First-principles data

BEEF-vdW run on PdIn2 (Fddd), (010) surface, 9.8 Å film (remark: doubtful: it includes the strain energy of another functional's geometry) finished: specific surface energy = 0.69 J m⁻²
DFT (r2SCAN) run on RuTa4(100) slab (I4/m), 3.6 Å thick layer finished: specific surface energy = 3.00 J m⁻²